polar o-phase (Pca21) HfO₂ (010) film with 4 layers of metal ions and vacuum on both sides, polar direction c, at the film's own equilibrium in-plane lattice, areas of the bulk-truncated cell, no surface passivation by one-shot HSE06 on r2SCAN+rVV10 orbitals and geometries (remark: not checked against measurements; the k-mesh can miss a band edge) -> ionisation energy (mean of both faces) 8.27 eV, mean electron affinity of the two faces 2.82 eV, calculated E_g (counting any surface states) 5.45 eV
N-doped Si₃Ge (P-4m2, 6.25% of Ge sites substituted, 7.5×10²⁰ cm⁻³), ordered alloy, periodic array of neutral dopants, at the undoped r2SCAN lattice, site symmetry m, no spin-orbit coupling by r2SCAN meta-GGA (remark: not checked against measurements; another form is close in energy, and other methods may prefer it) -> doping-induced shift of the lowest sublevel of the split E_c (minority spin, ↓) -0.103 eV, spectral weight carried by the lowest level split from the bottom of the conduction band, for minority spin 69 %, dopant-induced shift ΔE of the second-lowest sublevel of the minority-spin conduction-band edge 0.208 eV, spectral weight of the second-lowest-energy component of the split conduction band minimum in the minority-spin channel 17 %
tantalum mononitride [P6̄m2], one He atom captured by the Ta monovacancy, He coordinated by 6 N and 8 Ta by r2SCAN meta-GGA -> net Bader charge of helium -0.08 e, volume of the He atom's Bader basin 5.3 Å^3
the gas-phase dissociative ionization e⁻ + OsF4 → OsF3 + F⁺ + 2 e⁻ by r2SCAN-D4//ωB97X-D3(BJ) (remark: not checked against measurements; a ground state's spin is unsure) -> 0 K thermochemical threshold energy 22.00 eV